With WC, we obtain for the (101) surface of InTe (space group I4/mcm) (5.4 Å film) (remark: doubtful: it includes the strain energy of another functional's geometry) a surface formation energy of 0.3 J/m2.

With DFT (r2SCAN), we obtain for the (11-20) face of rhombohedral IrAl$_3$ (space group R-3m) (slab thickness = 8.6 Å) a surface formation energy of 1.6 J/m2.

With DFT-PBE, we obtain for the (110) face of sodium chloride (slab thickness = 8.1 Å) a surface formation energy of 0.3 J/m2. Experimentally, NaCl (Fm-3m) has a surface energy of 0.3 J/m² (in air, splitting).

Calculations on the (111) face of L12 Fe$_3$Pt (space group Pm-3m) (slab thickness = 6.5 Å) with DFT (r2SCAN) (remark: doubtful: it includes the strain energy of another functional's geometry) yield a surface formation energy of 2.1 J/m2.

Calculations on the (110) face of B2 AlNi (slab thickness = 16.4 Å) with DFT-PBE yield a surface formation energy of 1.6 J/m2.

Calculations on the (110) face of tetragonal Ca$_3$CdO$_4$ (space group P4/mmm) (slab thickness = 9.5 Å) with DFT-PBEsol yield a surface formation energy of 0.7 J/m2.

With MACE-MPA-0 (machine-learned potential), we obtain for the (11-20) face of N-phase sodium niobate (slab thickness = 8.1 Å) a surface formation energy of 0.8 J/m2.

Calculations on the (100) face of tetragonal KLaTi$_2$O$_6$ (space group I-42m) (slab thickness = 10.9 Å) with DFT-PBEsol yield a surface formation energy of 0.9 J/m2.